[transition-state theory on r²SCAN+rVV10] methyl-functionalized amorphous SiO2 (model of SiOCH) with 2.8 Si-CH3/nm² and 1.4 OH/nm², (dimethylamino)dimethyl(3,3,3-trifluoropropyl)silane adsorbed, 1.45 nm² cell, gas at 10 Pa (remark: not checked against measurements; one patch of a glass that a learned potential made; the slab may have a lower form): log10 θ_eq of the intact molecule at 250 °C, neglecting reactions = -6.6
[transition-state theory on r²SCAN+rVV10] bare W(110), MoCl5 adsorbed on a full inhibitor layer of benzaldehyde (bound by benzaldehyde → C7H5O* + ½ H2; 2.0 per nm²), 1.48 nm² cell, gas at 10 Pa (remark: not checked against measurements; with estimated vibrations): log10 θ_eq of the intact molecule at 400 °C, neglecting reactions = 0.0
[transition-state theory on rev-vdW-DF2//r²SCAN+rVV10] amorphous Si2N2O with surface coverages of 1.7 nm⁻² for NH2, 3.4 nm⁻² for OH and 3.4 nm⁻² for NH, Si3H8 adsorbed, 1.18 nm² cell, gas at 10 Pa (remark: not checked against measurements; one patch of a glass that a learned potential made; the slab has a lower form): log10 θ_eq of the intact molecule at 250 °C, neglecting reactions = -9.0
[transition-state theory on rev-vdW-DF2//r²SCAN+rVV10] a-TiO2 (4.1 OH/nm²), H2 adsorbed on a full inhibitor layer of 3-hexyne (bound by hexyne + H* → C6H11*; 2.7 per nm²), 1.46 nm² cell, gas at 10 Pa (remark: r2SCAN+rVV10 missed its lab check on layers' densities and losses; one patch of a glass that a learned potential made): log10 θ_eq of the intact molecule at 250 °C, neglecting reactions = -7.7
[transition-state theory on rev-vdW-DF2//r²SCAN+rVV10] bare TiN(100), bis(tert-butylimido)bis(dimethylamido)molybdenum adsorbed on a full inhibitor layer of acetic acid (bound by AcOH → C2H3O2* + ½ H2; 5.6 per nm²), less one molecule per cell,, 1.78 nm² cell, gas at 10 Pa (remark: not checked against measurements; with estimated vibrations): log10 θ_eq of the intact molecule at 250 °C, neglecting reactions = -7.6
[transition-state theory on r²SCAN+rVV10] bare Ru(0001), (tert-butylimido)tris(dimethylamido)tantalum adsorbed on a full inhibitor layer of aniline (bound by aniline → C6H6N* + ½ H2; 1.9 per nm²), 1.57 nm² cell, gas at 10 Pa (remark: not checked against measurements; with estimated vibrations): log10 θ_eq of the intact molecule at 250 °C, neglecting reactions = -5.7
[transition-state theory on optB88-vdW//r²SCAN+rVV10] OH-terminated a-MoO3 (4.1 OH/nm²) as a model for molybdenum native oxide, (cyclopentadienyl)trimethoxohafnium adsorbed, 1.46 nm² cell, gas at 10 Pa (remark: not checked against measurements; includes a rearrangement of the surface; one patch of a glass that a learned potential made): log10 θ_eq of the intact molecule at 250 °C, neglecting reactions = -0.1
[transition-state theory on r²SCAN+rVV10] clean C54-TiSi2(001) surface, bis(tert-butylimido)bis(dimethylamido)molybdenum adsorbed, 1.57 nm² cell, gas at 10 Pa (remark: not checked against measurements; includes a rearrangement of the surface; the adsorbed molecule has a nearly broken bond; the slab has a lower form): log10 θ_eq of the intact molecule at 250 °C, neglecting reactions = 0.0
[transition-state theory on r²SCAN+rVV10] clean Co(0001), tetrakis(dimethylamido)titanium adsorbed, 0.84 nm² cell, gas at 10 Pa (remark: crowded by its periodic images): log10 θ_eq of the intact molecule at 250 °C, neglecting reactions = 0.0
[transition-state theory on r²SCAN+rVV10] a-HfO2 (6.7 OH/nm²), dichlorobis(cyclopentadienyl)hafnium adsorbed on a full inhibitor layer of bis(dimethylamino)dimethylsilane (bound by SiMe2(NMe2)2 + H* → SiC4H12N* + C2H7N; 1.7 per nm²), less one molecule per cell,, 1.19 nm² cell, gas at 10 Pa (remark: not checked against measurements; one patch of a glass that a learned potential made; with estimated vibrations): log10 θ_eq of the intact molecule at 250 °C, neglecting reactions = -2.0
[transition-state theory on r²SCAN+rVV10] amorphous WO3 with 4.1 OH per nm² (a model of tungsten's native oxide), carrying the product of O-H* + Ru(EtCp)2 → O-Ru(EtCp)* + EtCpH, H2 adsorbed, 1.46 nm² cell, gas at 10 Pa (remark: not checked against measurements; one patch of a glass that a learned potential made): log10 θ_eq of the intact molecule at 250 °C, neglecting reactions = -6.9
[transition-state theory on r²SCAN+rVV10] a-Si3N4 with an areal density of 4.3 per nm² for NH2 and 4.3 per nm² for NH, bis(ethylbenzene)molybdenum adsorbed on a full inhibitor layer of butanal (bound by butanal → C4H8O*; 0.9 per nm²), 1.16 nm² cell, gas at 10 Pa (remark: not checked against measurements; crowded by its periodic images; one patch of a glass that a learned potential made; the slab has a lower form; with estimated vibrations): log10 θ_eq of the intact molecule at 250 °C, neglecting reactions = -4.7